DFT results

## Cu3SbTe4 (I-42m), (100) surface, 6.0 Å film
DFT-LDA results
N(E) within ~0.2 eV of EF: 0.533 states/eV per atom